First-principles data

r²SCAN on r²SCAN+rVV10 geometries predicts that a surface Mo atom (bonded to H and 10 Mo; level with the adsorbate-free surface's top heavy atom; one of 2 alike) beside reacted SiH3(NiPr2) (split into C6H16NSi (on Mo) and H (on Mo)) on bare Mo(110) (coverage 0.89 per nm²) (remark: other products may be lower) has a Bader charge on Mo in the ground state of 0.10 e, a final-state partial charge on Mo from Bader analysis, including the charge of the core hole of -0.34 e and a peak-to-peak variation of the initial-state molybdenum 3d5/2 shift among like atoms of 0.06 eV.